DFT results

Compound & Symmetry & System & Theory & Result \\
\hline
YFe4Sn6 & - & (001) film, about 9 Å thick (on the ordered crystal's own axes), with Ge for the outermost Sn & PBEsol & density of states within about 0.2 eV of the Fermi level 0.793 states/eV per atom; spin polarisation near the Fermi level -30.11 %; largest spin moment on one atom 1.746 μB \\
Rb4STe & R-3m & - & r2SCAN & bulk modulus 15 GPa \\
tetragonal LaPd2Zr & P4/mmm & - & PBEsol & density of states within about 0.2 eV of the Fermi level 0.976 states/eV per atom; mean Fermi velocity 3.796 10⁵ m/s \\
tetragonal CrPPdPt4 & P4/mmm & Ir_Pt, 1/16 substitution & r2SCAN & density of states within about 0.4 eV of the Fermi level 0.631 states/eV per atom; spin polarisation near the Fermi level 65.18 %; net spin moment of the cell 13.07 μB; largest spin moment on one atom 3.397 μB \\